Simulation summary

Task: estimate the r2SCAN result for Rb4Sc14Se14S7 in R3.
Answer: K$_{0}$ 41 GPa

Q: What does r2SCAN give for BaN$_{2}$Ti in No. 152?
A: The G is 55 GPa and the Young's modulus is 140 GPa.

Q: What does r2SCAN give for Al$_{4}$V in No. 11 (no spin)?
A: The mass per unit volume is 3.43 g/cm3, the cohesive energy is 4.00 eV per atom and the density of states at the Fermi energy is 0.26 per eV per atom.

Task: estimate the r2SCAN result for GeTe$_{3}$Y in No. 162.
Answer: mass per unit volume 5.10 g/cm3, E$_{hull}$ (compound itself excluded from the hull) -14 meV per atom and cohesive energy 3.85 eV per atom

Task: estimate the r2SCAN result for CaNi$_{4}$Si$_{4}$Y in No. 65.
Answer: computed energy band gap 0.0 eV

Task: estimate the r2SCAN result for NaNi$_{2}$SnTe$_{2}$ in No. 194.
Answer: V/N 22 Å³/atom

Task: estimate the r2SCAN+rVV10 result for As$_{15}$B$_{2}$Ge$_{2}$In$_{13}$S$_{64}$ in No. 1.
Answer: V/N 25 Å³/atom

Task: estimate the r2SCAN result for AgAs$_{4}$Ca$_{2}$Mg$_{3}$ in No. 164.
Answer: G 30 GPa and Young's modulus 76 GPa

Task: estimate the r2SCANh result for V2Si4O13 in C2.
Answer: V/N 15 Å³/atom

Q: What does r2SCAN+rVV10 give for Be$_{12}$Se$_{15}$Zn$_{4}$ in No. 217?
A: The K$_{0}$ is 74 GPa.

Q: What does r2SCAN give for the (01-12) surface of V2W in P-3m1?
A: The γ$_{surf}$ is 3.0 J/m^2.

Q: What does HSE06 give for Ba$_{3}$BrRbTe$_{3}$ in No. 123?
A: The computed energy band gap is 2.4 eV.

Q: What does r2SCAN give for Ni2PtB3 in Cmcm?
A: The G is 62 GPa and the Young's modulus is 174 GPa.

Q: What does r2SCAN give for CaCs$_{2}$O$_{8}$Rb$_{4}$TeV$_{2}$ in No. 164?
A: The V/N is 27 Å³/atom.

Q: What does r2SCAN give for Ag$_{2}$Ba$_{2}$O$_{5}$ (210) in No. 84?
A: The work function Φ is 3.6 eV.

Q: What does r2SCAN give for PaFeGe in F-43m?
A: The largest site-resolved magnetic moment is 1.35 μB, the net magnetization is 0.20 T, the absolute spin polarisation at the Fermi level is 97 % and the energy advantage of parallel spin alignment over the best alternative arrangement is 9 meV per magnetic atom.

Q: What does r2SCAN+U give for Ni$_{2}$O$_{12}$Pd$_{5}$ in No. 10?
A: The V/N is 12 Å³/atom.

Task: estimate the r2SCAN+U result for the (01-12) surface of Ca4Fe14O25 in P321.
Answer: ionisation energy 4.6 eV

Task: estimate the r2SCAN+rVV10 result for B$_{5}$MgNaTbZr$_{2}$ in No. 164 (remark: 4f moments left out).
Answer: magnetic moment 0.0 μB per atom

Task: estimate the r2SCAN result for Al$_{4}$Cu$_{5}$LiMg$_{3}$Se$_{16}$Zn$_{4}$ (11$\bar{2}$) in No. 1.
Answer: γ$_{surf}$ 0.5 J/m^2

Q: What does r2SCAN give for Nb3VO10 in P21/c?
A: The computed energy band gap is 2.0 eV.

Task: estimate the HSE06 result for ordered In$_{0.5}$Al$_{0.5}$Te in No. 140.
Answer: computed smallest direct gap 0.26 eV

Q: What does r2SCAN give for MgNSbTh in No. 129?
A: The magnetic moment is 0.0 μB per atom.

Task: estimate the r2SCAN+rVV10 result for Ga38As33 in P-4m2.
Answer: V/N 22 Å³/atom